Simulation summary

gas-phase reaction GeH4 + H2O2 → GeH3OOH + H2 / ωB97X-D3(BJ) / r_Ge–O (new bond in product 1): 1.81 Å / MBO of the newly formed Ge–O bond in product 1: 0.97 / q_Hirshfeld(Ge) in product 1: 0.37 e / length of the new H-H bond in the second product: 0.76 Å / Mayer BO (new H-H bond, product 2): 1.00
second intermediate in the aqueous cleavage of the Ge-O bond of Ge(GeH3)3-OH (a cluster model of germanium) by HF2⁻, 3 further explicit waters, etchant at 1 mol/L, associative path; at this point: adduct / B3LYP-D4/C-PCM / Ge–O distance to the leaving group: 2.522 Å / interatomic distance between Ge and F in the new bond: 1.902 Å
second intermediate along the pathway by which HF breaks the Ge–O bond of Ge(OH)3-OGe(OH)3 (a cluster representing GeO2) in water, 2 further explicit waters, etchant at 1 mol/L, associative path; at this point: adduct / B3LYP-D4/C-PCM / Ge–O distance to the leaving group: 2.014 Å / interatomic distance between Ge and F in the new bond: 1.837 Å / angle between the newly formed bond and the leaving-group bond: 179 °
the first transition state in the aqueous cleavage of the Ge-O bond of Ge(OH)3-OSiH3 (a cluster model of SiGe's oxide) by F⁻, 4 further explicit waters, etchant at 1 mol/L, associative path; at this point: Ge-F forms / B3LYP-D4/C-PCM / Ge–O distance to the leaving group: 1.796 Å / absolute value of the imaginary frequency: 106 1/cm / r(Ge–F, forming): 2.500 Å / bond angle between the attacking and departing groups: 169 °
third transition state in the aqueous cleavage of the Ge-O bond of Ge(OH)3-OSiH3 (a cluster model of SiGe's oxide) by water, 2 further explicit waters, in pure water, associative path; at this point: 2 H transfers / B3LYP-D4/C-PCM / Ge–O distance to the leaving group: 1.928 Å / absolute value of the imaginary frequency: 552 1/cm
the intermediate in the aqueous cleavage of the Ge-O bond of Ge(OH)3-OGe(OH)3 (a cluster model of GeO2) by HF, 4 further explicit waters, etchant at 1 mol/L, associative path; at this point: adduct / B3LYP-D4/C-PCM / Ge–O distance to the leaving group: 1.889 Å / interatomic distance between Ge and F in the new bond: 1.879 Å / angle between the newly formed bond and the leaving-group bond: 179 °
fourth transition state in the aqueous cleavage of the Ge-O bond of GeF3-OSi(OH)3 (a cluster model of a silicate of Ge) by HF, 3 further explicit waters, etchant at 1 mol/L, associative path; at this point: Ge-O breaks and H transfer / B3LYP-D4/C-PCM / Ge–O distance to the leaving group: 3.148 Å / absolute value of the imaginary frequency: 49 1/cm
the fourth transition state in the aqueous cleavage of the Ge-O bond of Ge(OH)3-OGe(OH)3 (a cluster model of GeO2) by acid hydrolysis with H3O⁺, 6 further explicit waters, etchant at 1 mol/L, associative path; at this point: Ge-O breaks / B3LYP-D4/C-PCM / Ge–O distance to the leaving group: 2.436 Å / absolute value of the imaginary frequency: 57 1/cm
1st intermediate of aq. Ge-O cleavage by HF (Ge(OH)3-OGe(OH)3, cluster model for GeO2), 6 further explicit waters, etchant at 1 mol/L, associative path; at this point: adduct / B3LYP-D4/C-PCM / Ge–O distance to the leaving group: 1.881 Å / interatomic distance between Ge and F in the new bond: 1.867 Å / angle between the newly formed bond and the leaving-group bond: 178 °